Relaxed structures from a DFT study of an adlayer of NH2 on Al/Cu-terminated θ-CuAl2(101)

They can include metastable forms and reference structures, such as a clean host or a free molecule. Learned potentials proposed many of the starting structures, and made any amorphous part.

A slab (Al48Cu24H24N12), relaxed in rev-vdW-DF2 with the first 30 atoms held:
108
Lattice="12.0884 0 0 -3.0221 11.6434 0 0 0 22.5" pbc="T T F"
Al 3.979 2.763 6
Al 10.023 2.763 6
Al 0.957 6.644 6
Al 7.001 6.644 6
Al -2.065 10.525 6
Al 3.979 10.525 6
Cu 0 1.254 6.348
Cu 6.044 1.254 6.348
Cu 3.022 5.135 6.348
Cu 9.066 5.135 6.348
Cu 0 9.016 6.348
Cu 6.044 9.016 6.348
Al 0.957 3.626 6.696
Al 7.001 3.626 6.696
Al 3.979 7.507 6.696
Al 10.023 7.507 6.696
Al 0.957 11.388 6.696
Al 7.001 11.388 6.696
Al 2.065 1.235 7.896
Al 8.11 1.235 7.896
Al -0.957 5.116 7.896
Al 5.088 5.116 7.896
Al 2.065 8.997 7.896
Al 8.11 8.997 7.896
Cu 3.022 3.607 8.244
Cu 9.066 3.607 8.244
Cu 0 7.488 8.244
Cu 6.044 7.488 8.244
Cu 3.022 11.369 8.244
Cu 9.066 11.369 8.244
Al 5.09 2.137 8.615
Al 11.162 2.103 8.572
Al 2.036 5.961 8.595
Al 8.077 5.981 8.557
Al -0.983 9.862 8.575
Al 5.082 9.863 8.573
Al 0.992 3.582 9.734
Al 3.957 7.527 9.734
Al 10.059 7.516 9.764
Al 7.134 3.541 9.947
Al 0.912 11.376 9.856
Al 6.982 11.364 9.876
Cu 3.045 2.179 10.244
Cu 9.233 2.169 10.178
Cu 0.028 5.847 10.242
Cu 6.026 5.917 10.159
Cu 2.949 9.852 10.174
Al 9.821 4.695 10.267
Cu 8.969 9.851 10.292
Al 1.104 0.463 10.394
Al 3.851 4.551 10.362
Al 6.917 0.565 10.462
Al 0.938 8.249 10.49
Al 6.984 8.247 10.485
Al -1.008 9.701 11.636
Al 5.088 9.806 11.55
Al 5.056 1.873 11.733
Al 2.085 5.989 11.731
Cu -0.572 3.855 11.822
Al 7.975 5.847 11.799
Cu 8.84 0.625 11.917
Al 11.292 1.466 11.859
Cu 5.784 4.375 11.909
Cu 2.992 0.527 12.047
Cu 9.074 8.042 11.97
Cu 3.023 8.241 12.022
Al 1.727 2.966 12.331
Al -1.2 6.407 12.255
Al 4.998 6.824 12.283
Al 9.1 3.247 12.502
Al 1.51 10.305 12.526
Al 7.823 10.113 12.698
N 5.39 2.999 13.303
N 2.101 4.703 13.252
N 11.484 0.172 13.401
N -0.15 9.568 13.426
N 5.993 9.912 13.351
H 0.408 0.066 13.548
N 8.315 4.778 13.482
N 2.235 1.66 13.664
N 8.627 1.728 13.651
H 3.029 4.801 13.691
N 2.729 9.502 13.726
H -0.097 8.606 13.807
N 8.66 8.829 13.843
H 5.9 8.996 13.846
H 6.148 2.742 13.942
H 4.596 3.268 13.89
H 7.676 1.613 14.016
H 1.411 4.879 13.994
H 3.634 9.906 13.968
H 5.721 10.664 13.997
H 7.513 4.541 14.078
H 9.03 5.231 14.072
N -0.897 6.476 14.085
N 5.466 7.01 14.093
H 3.049 1.882 14.243
H -0.437 10.207 14.179
H 11.075 0.403 14.315
H 1.506 1.358 14.317
H 9.525 9.028 14.347
H 8.068 8.217 14.409
H 9.257 1.602 14.451
H 6.117 6.356 14.532
H -0.49 5.697 14.604
H 2.343 9.042 14.555
H -1.55 6.971 14.697
H 4.69 7.166 14.743

A slab (Al48Cu24H24N12), relaxed in rev-vdW-DF2 with the first 30 atoms held:
108
Lattice="12.0884 0 0 -3.0221 11.6434 0 0 0 22.5" pbc="T T F"
Al 3.979 2.763 6
Al 10.023 2.763 6
Al 0.957 6.644 6
Al 7.001 6.644 6
Al -2.065 10.525 6
Al 3.979 10.525 6
Cu 0 1.254 6.348
Cu 6.044 1.254 6.348
Cu 3.022 5.135 6.348
Cu 9.066 5.135 6.348
Cu 0 9.016 6.348
Cu 6.044 9.016 6.348
Al 0.957 3.626 6.696
Al 7.001 3.626 6.696
Al 3.979 7.507 6.696
Al 10.023 7.507 6.696
Al 0.957 11.388 6.696
Al 7.001 11.388 6.696
Al 2.065 1.235 7.896
Al 8.11 1.235 7.896
Al -0.957 5.116 7.896
Al 5.088 5.116 7.896
Al 2.065 8.997 7.896
Al 8.11 8.997 7.896
Cu 3.022 3.607 8.244
Cu 9.066 3.607 8.244
Cu 0 7.488 8.244
Cu 6.044 7.488 8.244
Cu 3.022 11.369 8.244
Cu 9.066 11.369 8.244
Al 5.092 2.138 8.614
Al 11.162 2.104 8.572
Al 2.037 5.961 8.595
Al 8.077 5.981 8.557
Al -0.982 9.862 8.575
Al 5.083 9.862 8.573
Al 0.993 3.58 9.734
Al 3.958 7.525 9.736
Al 10.058 7.515 9.762
Al 7.135 3.541 9.948
Al 0.916 11.375 9.856
Al 6.981 11.364 9.876
Cu 3.047 2.178 10.242
Cu 9.236 2.17 10.181
Cu 0.029 5.847 10.242
Cu 6.027 5.918 10.16
Cu 2.951 9.85 10.173
Al 9.823 4.695 10.266
Cu 8.97 9.851 10.291
Al 1.111 0.458 10.393
Al 3.855 4.548 10.362
Al 6.921 0.562 10.461
Al 0.94 8.249 10.489
Al 6.983 8.249 10.485
Al -1.007 9.696 11.636
Al 5.089 9.809 11.552
Al 5.06 1.876 11.726
Al 2.089 5.989 11.728
Al 11.294 1.464 11.85
Cu -0.568 3.855 11.821
Al 7.977 5.847 11.799
Cu 8.836 0.633 11.922
Cu 5.787 4.377 11.912
Cu 2.998 0.525 12.046
Cu 9.073 8.041 11.969
Cu 3.026 8.241 12.022
Al 1.732 2.966 12.33
Al -1.201 6.407 12.254
Al 5.002 6.827 12.285
Al 9.11 3.253 12.506
Al 1.509 10.298 12.528
Al 7.822 10.111 12.697
N 2.11 4.702 13.249
N 5.405 2.989 13.3
N 11.496 0.168 13.391
N -0.152 9.564 13.428
N 5.992 9.921 13.353
H 0.424 0.06 13.513
N 8.316 4.78 13.483
N 2.241 1.659 13.661
N 8.657 1.735 13.663
H 3.041 4.798 13.682
N 2.731 9.501 13.728
H -0.1 8.602 13.809
N 8.658 8.828 13.842
H 6.173 2.72 13.923
H 4.62 3.252 13.903
H 5.901 9.006 13.85
H 1.424 4.877 13.996
H 3.634 9.909 13.968
H 5.723 10.675 13.996
H 7.717 1.626 14.057
H 7.514 4.54 14.078
H 9.029 5.234 14.076
N -0.893 6.472 14.083
N 5.474 7.019 14.094
H 3.053 1.884 14.242
H -0.44 10.202 14.181
H 11.108 0.398 14.315
H 1.512 1.355 14.314
H 9.522 9.026 14.347
H 9.309 1.607 14.444
H 8.066 8.215 14.408
H 6.125 6.364 14.533
H -0.484 5.691 14.598
H 2.348 9.04 14.556
H -1.544 6.964 14.698
H 4.7 7.178 14.746

A slab (Al48Cu24H24N12), relaxed in rev-vdW-DF2 with the first 30 atoms held:
108
Lattice="12.0884 0 0 -3.0221 11.6434 0 0 0 22.5" pbc="T T F"
Al 3.979 2.763 6
Al 10.023 2.763 6
Al 0.957 6.644 6
Al 7.001 6.644 6
Al -2.065 10.525 6
Al 3.979 10.525 6
Cu 0 1.254 6.348
Cu 6.044 1.254 6.348
Cu 3.022 5.135 6.348
Cu 9.066 5.135 6.348
Cu 0 9.016 6.348
Cu 6.044 9.016 6.348
Al 0.957 3.626 6.696
Al 7.001 3.626 6.696
Al 3.979 7.507 6.696
Al 10.023 7.507 6.696
Al 0.957 11.388 6.696
Al 7.001 11.388 6.696
Al 2.065 1.235 7.896
Al 8.11 1.235 7.896
Al -0.957 5.116 7.896
Al 5.088 5.116 7.896
Al 2.065 8.997 7.896
Al 8.11 8.997 7.896
Cu 3.022 3.607 8.244
Cu 9.066 3.607 8.244
Cu 0 7.488 8.244
Cu 6.044 7.488 8.244
Cu 3.022 11.369 8.244
Cu 9.066 11.369 8.244
Al 8.098 6 8.541
Al 5.054 2.139 8.607
Al 11.162 2.119 8.583
Al 2.028 5.96 8.564
Al -0.975 9.871 8.592
Al 5.073 9.884 8.6
Al 3.941 7.535 9.706
Al 0.982 3.581 9.802
Al 7.146 3.575 9.847
Al 10.053 7.512 9.783
Al 6.968 11.39 9.93
Al 0.888 11.425 9.958
Cu 6.056 5.894 10.132
Cu 9.221 2.185 10.202
Cu -0.011 5.848 10.156
Al 0.972 0.53 10.337
Cu 3.117 2.254 10.342
Al 9.859 4.686 10.272
Cu 2.903 9.925 10.282
Cu 8.956 9.851 10.306
Al 6.856 0.7 10.403
Al 3.802 4.653 10.359
Al 0.914 8.24 10.5
Al 6.994 8.255 10.492
Al -0.962 9.781 11.605
Al 5.073 9.833 11.561
Al 1.952 5.943 11.723
Cu 5.785 4.267 11.805
Al 7.999 5.902 11.752
Al 11.255 1.618 11.851
Cu 3.056 8.134 11.944
Cu 2.673 0.619 12.024
Cu 8.705 0.705 11.962
Cu -0.56 4.015 11.999
Cu 9.136 8.079 12.039
Al 5.037 1.579 12.083
Al 5.074 6.814 12.185
Al -1.166 6.423 12.282
Al 1.719 3.041 12.409
Al 9.119 3.354 12.541
Al 1.741 10.101 12.732
Al 7.802 10.18 12.697
N 5.287 3.079 13.313
N 2.081 4.781 13.338
N 11.402 0.28 13.365
N -0.079 9.771 13.418
N 5.968 9.908 13.356
N 5.349 0.147 13.487
H 0.33 0.186 13.506
N 8.199 4.852 13.458
H 6.364 0.101 13.656
N 8.607 1.847 13.694
H 4.448 3.478 13.744
N 2.171 1.694 13.755
H 2.998 4.948 13.78
H 5.899 8.982 13.829
H -0.153 8.836 13.856
N 2.666 8.846 13.851
N 8.648 8.952 13.878
H 7.349 4.592 13.973
N 5.445 6.917 14.017
H 5.676 10.635 14.022
H 7.688 1.892 14.148
H 5.956 2.937 14.079
H 1.357 4.942 14.053
H 8.84 5.323 14.112
H -0.386 10.468 14.11
H 11.001 0.495 14.287
H 2.993 1.934 14.32
H 3.54 9.081 14.324
H 4.907 0.322 14.4
H 1.429 1.467 14.427
H 2.159 8.167 14.422
H 8.079 8.32 14.445
H 9.53 9.116 14.363
H 9.275 1.675 14.453
H 6.152 6.328 14.46
H 4.657 7.012 14.661

A slab (Al48Cu24H28N14), relaxed in rev-vdW-DF2 with the first 30 atoms held:
114
Lattice="12.0884 0 0 -3.0221 11.6434 0 0 0 22.5" pbc="T T F"
Al 3.979 2.763 6
Al 10.023 2.763 6
Al 0.957 6.644 6
Al 7.001 6.644 6
Al -2.065 10.525 6
Al 3.979 10.525 6
Cu 0 1.254 6.348
Cu 6.044 1.254 6.348
Cu 3.022 5.135 6.348
Cu 9.066 5.135 6.348
Cu 0 9.016 6.348
Cu 6.044 9.016 6.348
Al 0.957 3.626 6.696
Al 7.001 3.626 6.696
Al 3.979 7.507 6.696
Al 10.023 7.507 6.696
Al 0.957 11.388 6.696
Al 7.001 11.388 6.696
Al 2.065 1.235 7.896
Al 8.11 1.235 7.896
Al -0.957 5.116 7.896
Al 5.088 5.116 7.896
Al 2.065 8.997 7.896
Al 8.11 8.997 7.896
Cu 3.022 3.607 8.244
Cu 9.066 3.607 8.244
Cu 0 7.488 8.244
Cu 6.044 7.488 8.244
Cu 3.022 11.369 8.244
Cu 9.066 11.369 8.244
Al 5.093 2.129 8.548
Al 11.136 2.128 8.548
Al 2.07 5.972 8.562
Al 8.114 5.971 8.562
Al -0.983 9.87 8.588
Al 5.061 9.87 8.588
Al 1.04 3.577 9.744
Al 7.084 3.578 9.745
Al 3.95 7.534 9.714
Al 9.994 7.535 9.713
Al 0.886 11.374 9.928
Al 6.93 11.374 9.929
Cu 0.015 5.908 10.131
Cu 6.061 5.908 10.132
Cu 3.195 2.179 10.233
Cu 9.237 2.177 10.232
Cu 2.923 9.921 10.273
Cu 8.968 9.923 10.272
Al 0.759 0.715 10.397
Al 6.803 0.713 10.397
Al 3.898 4.59 10.359
Al 9.941 4.589 10.358
Al 0.947 8.297 10.476
Al 6.993 8.297 10.475
Al -0.979 9.808 11.609
Al 5.065 9.805 11.611
Al 2.058 5.946 11.678
Al 8.104 5.946 11.68
Cu -0.098 4.226 11.822
Cu 5.948 4.229 11.825
Cu 2.631 0.626 11.938
Cu 8.673 0.625 11.938
Cu 3.091 8.147 11.946
Cu 9.135 8.149 11.945
Al 5.004 1.64 12.075
Al 11.047 1.64 12.074
Al -0.901 6.837 12.179
Al 5.145 6.839 12.181
Al 2.187 3.199 12.277
Al 8.233 3.198 12.279
Al 1.691 10.11 12.704
Al 7.737 10.111 12.704
N 5.319 0.16 13.434
N 11.364 0.161 13.433
N -0.787 3.117 13.35
N 5.257 3.118 13.35
N 2.372 4.865 13.379
N 8.419 4.865 13.38
N -0.116 9.865 13.435
N 5.929 9.867 13.436
H 0.301 0.085 13.512
H 6.344 0.083 13.517
N 2.189 1.785 13.646
N 8.234 1.784 13.647
H 4.45 3.596 13.761
H 10.496 3.597 13.763
H 3.28 5.185 13.752
H 9.329 5.184 13.751
N 2.602 8.841 13.825
N 8.646 8.841 13.824
H -0.181 8.955 13.929
H 5.867 8.96 13.937
N -0.647 6.809 14.027
N 5.398 6.81 14.03
H -0.13 2.951 14.121
H 5.912 2.953 14.123
H -0.397 10.613 14.082
H 5.65 10.619 14.079
H 1.357 1.58 14.208
H 7.402 1.581 14.21
H 1.701 4.912 14.159
H 7.75 4.913 14.161
H 2.957 1.894 14.318
H 9.004 1.891 14.318
H 4.954 0.312 14.385
H 11.002 0.313 14.386
H 2.053 8.171 14.367
H 8.095 8.171 14.365
H 3.432 9.102 14.36
H 9.476 9.099 14.36
H -0.047 6.136 14.506
H 5.991 6.133 14.509
H -1.427 7.047 14.644
H 4.616 7.051 14.644

A slab (Al48Cu24H28N14), relaxed in rev-vdW-DF2 with the first 30 atoms held:
114
Lattice="12.0884 0 0 -3.0221 11.6434 0 0 0 22.5" pbc="T T F"
Al 3.979 2.763 6
Al 10.023 2.763 6
Al 0.957 6.644 6
Al 7.001 6.644 6
Al -2.065 10.525 6
Al 3.979 10.525 6
Cu 0 1.254 6.348
Cu 6.044 1.254 6.348
Cu 3.022 5.135 6.348
Cu 9.066 5.135 6.348
Cu 0 9.016 6.348
Cu 6.044 9.016 6.348
Al 0.957 3.626 6.696
Al 7.001 3.626 6.696
Al 3.979 7.507 6.696
Al 10.023 7.507 6.696
Al 0.957 11.388 6.696
Al 7.001 11.388 6.696
Al 2.065 1.235 7.896
Al 8.11 1.235 7.896
Al -0.957 5.116 7.896
Al 5.088 5.116 7.896
Al 2.065 8.997 7.896
Al 8.11 8.997 7.896
Cu 3.022 3.607 8.244
Cu 9.066 3.607 8.244
Cu 0 7.488 8.244
Cu 6.044 7.488 8.244
Cu 3.022 11.369 8.244
Cu 9.066 11.369 8.244
Al 2 5.988 8.498
Al 5.033 2.105 8.55
Al 11.148 2.114 8.59
Al 8.159 6.034 8.6
Al -0.985 9.879 8.598
Al 5.093 9.896 8.59
Al 7.052 3.603 9.632
Al 3.924 7.559 9.64
Al 1.046 3.574 9.711
Al 10.119 7.524 9.896
Al 6.991 11.372 9.916
Al 0.895 11.437 9.969
Cu 6.035 5.866 10.132
Cu 9.155 2.153 10.178
Cu -0.017 5.889 10.216
Al 3.631 4.904 10.338
Cu 8.959 9.824 10.343
Cu 2.932 9.913 10.272
Al 0.882 0.553 10.359
Al 6.813 0.712 10.398
Cu 3.274 2.413 10.422
Al 9.848 4.577 10.392
Al 7.021 8.231 10.49
Al 0.924 8.288 10.465
Cu 5.521 3.898 11.538
Al -0.944 9.827 11.617
Al 5.096 9.768 11.561
Al 7.997 5.941 11.7
Al 11.136 1.728 11.841
Cu -0.291 4.034 11.763
Cu 8.714 0.585 11.903
Cu 2.667 0.67 11.935
Cu 3.05 8.071 11.896
Al 5.154 6.888 12.13
Cu 9.229 8.051 12.114
Al 5.022 1.458 12.193
Al 7.98 3.084 12.18
Al 1.533 6.068 12.188
Al 1.802 3.044 12.426
Al 1.745 10.079 12.711
Al 7.823 10.219 12.675
Al -1.366 6.125 12.755
N 7.759 4.721 13.209
N 11.282 0.37 13.353
N 5.137 2.987 13.369
N 2.366 4.707 13.384
N 6.004 9.871 13.364
N 5.481 0.045 13.517
H 3.365 4.944 13.462
N 0.311 6.841 13.539
H 0.371 7.853 13.46
N -0.087 10.011 13.486
H 0.197 0.344 13.579
N 8.27 1.75 13.58
H 3.483 11.601 13.557
H 6.86 4.748 13.698
N 2.153 1.655 13.763
H 4.293 3.397 13.771
N 2.671 8.796 13.813
H 5.944 8.946 13.839
H 8.567 4.869 13.886
N 8.751 9.049 13.877
H -0.326 10.923 13.904
N 5.441 6.868 13.97
H 5.711 10.596 14.032
H 5.853 3.002 14.103
H 10.79 0.578 14.233
H 7.504 1.535 14.228
H 9.053 2.059 14.17
H -0.249 9.311 14.227
H 2.979 1.842 14.342
H 1.972 4.723 14.336
H 3.543 9.085 14.261
H 9.608 9.337 14.349
H 1.388 1.457 14.419
N 10.183 5.258 14.39
H 2.226 8.094 14.404
H 5.142 0.174 14.479
H 6.212 6.416 14.459
H 0.359 6.584 14.531
H 8.213 8.465 14.521
H 10.722 4.405 14.576
H 4.648 6.961 14.606
H 10.233 5.843 15.233

A slab (Al48Cu24H28N14), relaxed in rev-vdW-DF2 with the first 30 atoms held:
114
Lattice="12.0884 0 0 -3.0221 11.6434 0 0 0 22.5" pbc="T T F"
Al 3.979 2.763 6
Al 10.023 2.763 6
Al 0.957 6.644 6
Al 7.001 6.644 6
Al -2.065 10.525 6
Al 3.979 10.525 6
Cu 0 1.254 6.348
Cu 6.044 1.254 6.348
Cu 3.022 5.135 6.348
Cu 9.066 5.135 6.348
Cu 0 9.016 6.348
Cu 6.044 9.016 6.348
Al 0.957 3.626 6.696
Al 7.001 3.626 6.696
Al 3.979 7.507 6.696
Al 10.023 7.507 6.696
Al 0.957 11.388 6.696
Al 7.001 11.388 6.696
Al 2.065 1.235 7.896
Al 8.11 1.235 7.896
Al -0.957 5.116 7.896
Al 5.088 5.116 7.896
Al 2.065 8.997 7.896
Al 8.11 8.997 7.896
Cu 3.022 3.607 8.244
Cu 9.066 3.607 8.244
Cu 0 7.488 8.244
Cu 6.044 7.488 8.244
Cu 3.022 11.369 8.244
Cu 9.066 11.369 8.244
Al 1.992 5.967 8.537
Al 5.043 2.117 8.556
Al 11.169 2.113 8.584
Al 8.162 6.023 8.593
Al -0.977 9.884 8.591
Al 5.08 9.887 8.577
Al 7.053 3.603 9.677
Al 3.925 7.549 9.656
Al 0.99 3.582 9.818
Al 10.106 7.53 9.859
Al 6.985 11.348 9.89
Al 0.906 11.436 9.96
Cu 9.143 2.118 10.13
Cu 6.057 5.894 10.131
Al 0.956 0.54 10.332
Cu -0.014 5.903 10.258
Cu 8.985 9.843 10.317
Cu 2.946 9.933 10.262
Al 6.808 0.731 10.388
Cu 3.223 2.366 10.374
Al 9.912 4.526 10.379
Al 3.676 4.844 10.367
Al 7.046 8.239 10.491
Al 0.945 8.301 10.463
Al 5.118 9.784 11.543
Al -0.922 9.831 11.615
Al 11.166 1.749 11.697
Cu 5.666 4.076 11.66
Al 8.073 5.963 11.686
Cu 8.706 0.602 11.883
Cu -0.254 4.061 11.949
Cu 3.092 8.137 11.908
Cu 2.705 0.671 11.952
Al 5.146 6.875 12.145
Cu 9.217 8.109 12.104
Al 5.044 1.562 12.151
Al 8.117 3.18 12.184
Al 1.677 6.107 12.164
Al 1.924 3.071 12.425
Al -1.204 6.375 12.527
Al 7.837 10.271 12.645
Al 1.771 10.167 12.687
N 11.315 0.436 13.265
N 7.889 4.825 13.315
N 6.026 9.909 13.344
H 0.241 0.407 13.443
N 5.208 3.074 13.367
N 2.412 4.732 13.426
H 0.579 7.926 13.428
N 5.474 0.148 13.497
N 0.41 6.929 13.513
N -0.06 10.033 13.476
H 6.498 0.067 13.567
N 8.339 1.803 13.559
H 3.401 4.986 13.561
N -1.198 4.855 13.722
N 2.189 1.675 13.775
H 4.37 3.461 13.805
H 10.21 4.108 13.84
H 6.974 4.821 13.78
N 2.733 8.915 13.806
H 5.975 8.983 13.818
N 8.76 9.124 13.867
H -0.313 10.93 13.915
H 8.603 5.076 14.012
N 5.447 6.916 13.985
H 5.726 10.63 14.013
H 5.917 3.007 14.106
H 10.869 0.661 14.164
H 7.562 1.627 14.208
H 9.156 1.979 14.155
H 3.61 9.233 14.223
H -0.216 9.311 14.195
H 9.634 9.391 14.32
H 1.404 1.491 14.411
H 3.004 1.838 14.376
H 1.975 4.741 14.359
H 2.316 8.23 14.437
H 5.111 0.269 14.452
H -0.59 4.838 14.544
H 6.2 6.459 14.498
H 0.413 6.7 14.514
H 8.224 8.55 14.521
H 4.658 7.065 14.616

A slab (Al48Cu24H28N14), relaxed in rev-vdW-DF2 with the first 30 atoms held:
114
Lattice="12.0884 0 0 -3.0221 11.6434 0 0 0 22.5" pbc="T T F"
Al 3.979 2.763 6
Al 10.023 2.763 6
Al 0.957 6.644 6
Al 7.001 6.644 6
Al -2.065 10.525 6
Al 3.979 10.525 6
Cu 0 1.254 6.348
Cu 6.044 1.254 6.348
Cu 3.022 5.135 6.348
Cu 9.066 5.135 6.348
Cu 0 9.016 6.348
Cu 6.044 9.016 6.348
Al 0.957 3.626 6.696
Al 7.001 3.626 6.696
Al 3.979 7.507 6.696
Al 10.023 7.507 6.696
Al 0.957 11.388 6.696
Al 7.001 11.388 6.696
Al 2.065 1.235 7.896
Al 8.11 1.235 7.896
Al -0.957 5.116 7.896
Al 5.088 5.116 7.896
Al 2.065 8.997 7.896
Al 8.11 8.997 7.896
Cu 3.022 3.607 8.244
Cu 9.066 3.607 8.244
Cu 0 7.488 8.244
Cu 6.044 7.488 8.244
Cu 3.022 11.369 8.244
Cu 9.066 11.369 8.244
Al 5.035 2.082 8.514
Al 11.168 2.137 8.546
Al 2.073 5.974 8.566
Al 8.129 5.991 8.574
Al -0.977 9.866 8.59
Al 5.065 9.864 8.583
Al 6.966 3.591 9.598
Al 3.96 7.542 9.716
Al 10.011 7.526 9.72
Al 1.046 3.584 9.751
Al 6.945 11.334 9.906
Al 0.884 11.381 9.943
Cu 9.226 2.12 10.132
Cu 0 5.907 10.136
Cu 6.081 5.918 10.132
Cu 3.179 2.18 10.243
Cu 8.976 9.897 10.274
Cu 2.936 9.954 10.278
Al 0.738 0.707 10.407
Al 6.774 0.775 10.389
Al 3.952 4.562 10.381
Al 9.856 4.628 10.439
Al 7.046 8.207 10.524
Al 0.959 8.29 10.46
Al 2.073 5.949 11.649
Al -0.963 9.813 11.584
Al 5.102 9.783 11.595
Cu -0.095 4.232 11.814
Cu 8.673 0.589 11.891
Cu 6.057 4.299 11.862
Cu 3.078 8.169 11.924
Cu 2.598 0.651 11.958
Al 11.008 1.682 12.044
Al 8.123 3.066 12.049
Cu 9.167 8.126 11.96
Al 4.977 1.729 12.083
Al 8.134 5.859 12.235
Al -0.914 6.792 12.221
Al 5.094 6.796 12.186
Al 2.18 3.22 12.296
Al 7.773 10.124 12.705
Al 1.741 10.18 12.68
N 5.227 3.182 13.347
N 11.164 3.183 13.309
N 5.326 0.24 13.421
N 11.325 0.217 13.42
N 2.363 4.898 13.364
N 5.968 9.817 13.428
N -0.069 9.897 13.38
H 0.26 0.163 13.536
H 6.354 0.19 13.505
N 8.268 1.89 13.596
H 10.361 3.762 13.585
N 2.157 1.814 13.663
H 4.468 3.76 13.714
H 3.26 5.242 13.756
N 2.632 8.899 13.794
N 8.731 8.912 13.83
H 5.908 8.908 13.919
H -0.112 8.971 13.859
N 5.14 6.615 14.022
N -0.45 6.956 14.03
H -0.367 10.628 14.038
H 5.878 3.044 14.127
H -0.345 3.055 14.146
H 1.677 4.933 14.13
N 8.165 5.715 14.127
H 5.673 10.554 14.082
H 1.313 1.65 14.22
H 7.47 1.72 14.217
H 9.08 2.054 14.199
H 2.922 1.929 14.338
H 3.485 9.128 14.307
H 9.592 9.175 14.313
H 4.958 0.384 14.372
H 10.928 0.362 14.359
H 8.253 8.186 14.372
H 2.065 8.259 14.354
H 0.23 6.328 14.462
H 6.008 6.338 14.493
H 7.818 4.863 14.574
H 9.003 6.009 14.635
H -1.212 7.087 14.701
H 4.524 7.127 14.652

A slab (Al48Cu24H32N16), relaxed in rev-vdW-DF2 with the first 30 atoms held:
120
Lattice="12.0884 0 0 -3.0221 11.6434 0 0 0 22.5" pbc="T T F"
Al 3.979 2.763 6
Al 10.023 2.763 6
Al 0.957 6.644 6
Al 7.001 6.644 6
Al -2.065 10.525 6
Al 3.979 10.525 6
Cu 0 1.254 6.348
Cu 6.044 1.254 6.348
Cu 3.022 5.135 6.348
Cu 9.066 5.135 6.348
Cu 0 9.016 6.348
Cu 6.044 9.016 6.348
Al 0.957 3.626 6.696
Al 7.001 3.626 6.696
Al 3.979 7.507 6.696
Al 10.023 7.507 6.696
Al 0.957 11.388 6.696
Al 7.001 11.388 6.696
Al 2.065 1.235 7.896
Al 8.11 1.235 7.896
Al -0.957 5.116 7.896
Al 5.088 5.116 7.896
Al 2.065 8.997 7.896
Al 8.11 8.997 7.896
Cu 3.022 3.607 8.244
Cu 9.066 3.607 8.244
Cu 0 7.488 8.244
Cu 6.044 7.488 8.244
Cu 3.022 11.369 8.244
Cu 9.066 11.369 8.244
Al 5.074 2.114 8.541
Al 11.118 2.114 8.541
Al 2.047 6.034 8.54
Al 8.092 6.034 8.539
Al -0.967 9.873 8.582
Al 5.077 9.873 8.581
Al 0.998 3.621 9.65
Al 7.042 3.621 9.65
Al 4.02 7.53 9.778
Al 10.065 7.53 9.778
Al 0.925 11.373 9.882
Al 6.969 11.373 9.883
Cu -0.068 5.897 10.203
Cu 5.976 5.896 10.203
Cu 3.238 2.273 10.285
Cu 9.283 2.275 10.286
Cu 2.934 9.85 10.277
Cu 8.978 9.85 10.277
Al 0.734 0.674 10.392
Al 6.778 0.673 10.392
Al 3.607 4.797 10.386
Al 9.651 4.798 10.386
Al 0.949 8.257 10.444
Al 6.993 8.256 10.445
Cu -0.468 3.96 11.619
Cu 5.577 3.961 11.619
Al -0.973 9.752 11.587
Al 5.072 9.752 11.587
Cu 2.663 0.516 11.817
Cu 8.707 0.517 11.817
Cu 3.126 8.049 11.98
Cu 9.17 8.048 11.98
Al 4.932 1.5 12.109
Al 10.976 1.499 12.111
Al 1.605 5.961 12.069
Al 7.649 5.96 12.07
Al 1.816 2.85 12.198
Al 7.86 2.85 12.199
Al -1.366 6.281 12.613
Al 4.676 6.281 12.614
Al 1.645 10.072 12.646
Al 7.689 10.071 12.647
H 0.461 7.841 13.153
H 6.504 7.84 13.155
N 1.842 4.433 13.295
N 7.888 4.433 13.296
N 5.351 0.064 13.419
N 11.396 0.062 13.419
N 5.056 2.957 13.362
N 11.101 2.956 13.364
N 0.38 6.845 13.354
N 6.423 6.844 13.354
H -2.694 11.592 13.441
H 3.35 11.593 13.442
N -0.175 9.927 13.472
N 5.869 9.927 13.472
N 2.106 1.508 13.614
N 8.15 1.508 13.615
H 4.315 3.555 13.741
H 10.363 3.557 13.744
H 2.72 4.649 13.837
H 8.767 4.65 13.836
N 2.61 8.873 13.816
N 8.653 8.872 13.816
H -0.415 10.825 13.916
H 5.629 10.825 13.916
H 1.087 4.379 13.991
H 7.135 4.378 13.994
H -0.297 2.84 14.115
H 5.747 2.843 14.113
H 1.342 1.246 14.246
H 7.386 1.247 14.247
H 2.881 1.809 14.216
H 8.926 1.809 14.216
H -0.291 9.196 14.189
H 5.754 9.196 14.19
N 4.1 5.614 14.347
N 10.146 5.615 14.346
H 3.443 9.233 14.285
H 9.486 9.231 14.286
H 5.03 0.198 14.387
H 11.076 0.196 14.388
H 0.454 6.716 14.37
H 6.497 6.714 14.37
H 2.17 8.191 14.432
H 8.213 8.189 14.432
H 3.526 6.302 14.846
H 9.572 6.304 14.845
H -1.196 5.355 14.999
H 4.847 5.354 14.999
